Calculated properties

With transition-state theory on HSE06-D3(BJ)//r²SCAN+rVV10, we obtain for the reaction O-NbF4* + H2O → O-NbF3(OH)* + HF (co-reactant's ligand exchange; following O-H* + NbF5 → O-NbF4* + HF; the grafted Nb is bonded to one O and one OH of the surface) on α-cristobalite SiO$_{2}$(101) at a hydroxyl coverage of 4.9 nm⁻² (one OH per silanol Si) (1.63 nm² cell) (remark: r2SCAN+rVV10 missed its lab check on barriers; the products lie above the transition state) a lg(k/s⁻¹) for passage over the barrier from the adsorbed state at 400 °C of 6.1.